{"formula": "cubic zirconium tantalum nitride Zr₃TaN₄", "sg": "Pm3̄m, no. 221", "xc": "r²SCAN+rVV10", "bulk modulus B [GPa]": 289}
{"formula": "tetragonal rhodium zinc telluride Rh₈Zn₆Te", "sg": "P4/mmm, no. 123", "xc": "r²SCAN", "bulk modulus B [GPa]": 188}
{"formula": "trigonal AlBr₃Pt₄Te₄", "sg": "P3̄m1, no. 164", "xc": "r²SCAN+rVV10", "bulk modulus B [GPa]": 18}
{"formula": "rhombohedral C₃O₉Sc₂", "sg": "R32, no. 155", "xc": "r²SCAN", "bulk modulus B [GPa]": 44}
{"formula": "tetragonal Zr-Pd-Zn compound ZrPd₆Zn", "sg": "P4/mmm, no. 123", "xc": "r²SCAN", "bulk modulus B [GPa]": 175}
{"formula": "ScGeTe", "sg": "P4/nmm", "xc": "r²SCAN", "bulk modulus B [GPa]": 66}
{"formula": "triclinic RbSSe", "sg": "P1̄, no. 2", "xc": "r²SCAN+rVV10", "bulk modulus B [GPa]": 14}
{"formula": "orthorhombic calcium zinc titanium oxide Ca₂ZnTiO₅", "sg": "Ima2, no. 46", "xc": "r²SCAN", "bulk modulus B [GPa]": 133}
{"formula": "monoclinic Be₂GeN₄Si", "sg": "Pc, no. 7", "xc": "r²SCAN", "bulk modulus B [GPa]": 222}
{"formula": "tetragonal Zr-Zn-Al compound ZrZn₂Al", "sg": "P4/mmm, no. 123", "xc": "GGA-PBEsol", "bulk modulus B [GPa]": 112}
{"formula": "rhombohedral Br₁₂NaSc₆Si", "sg": "R3̄, no. 148", "xc": "r²SCAN", "bulk modulus B [GPa]": 22}
{"formula": "hexagonal francium thorium arsenide FrTh₂As₃", "sg": "P6₃/mmc, no. 194", "xc": "r²SCAN+rVV10", "bulk modulus B [GPa]": 51}